compound, case, theory, remark, result
S-site-doped 2H-WS2 (P63/mmc) with an atomic ratio As/(S + As) of 2.08% (7.7×10²⁰ cm⁻³), "bulk layered structure, periodically repeated neutral impurities, r2SCAN+rVV10 lattice of the pure host, spin-orbit coupling not included", r²SCAN on r²SCAN+rVV10 geometries, not checked against measurements, Fermi level position below the valence band maximum of the undoped host at the same hole concentration with a jellium background 0.423 eV
Si3Ge (P-4m2) with In on 12.5% of the Ge sites (1.5×10²¹ cm⁻³), "ordered alloy, periodic array of neutral dopants, at the undoped r2SCAN lattice, no spin-orbit coupling", LAK on r²SCAN geometries, not checked against measurements, "Fermi level depth below the valence band maximum (undoped host, rigid-band approximation, same hole concentration) 0.422 eV; electronic density of states at E_F from the undoped band structure, held rigid with the same number of valence band holes 6e+21 per eV per cm³"